Simulation summary

crystal  case  method  remark  binding energy of the Pd 3d5/2 photoemission line (zero at the Fermi level, calibrated using one measured line) [eV]  Pd 3d5/2 CLS relative to the substrate component [eV]  initial-state contribution to the Pd 3d5/2 core-level shift relative to the substrate peak [eV]  core-hole screening contribution to the Pd 3d5/2 BE shift relative to the substrate signal [eV]
clean Pd(111)  surface Pd atom (bonded to H and 9 Pd; 0.1 Å above the adsorbate-free surface's top heavy atom; one of 2 alike) beside reacted SiHCl3 (split into Cl3Si (on Pd) and H (on Pd)), adsorbed at a surface density of 0.95 × 10¹⁴ per cm²  r2SCAN ΔSCF on r2SCAN+rVV10 geometries  its lab check passed, but had no case like this; other products may be lower  335.09  0.00  -0.29  0.29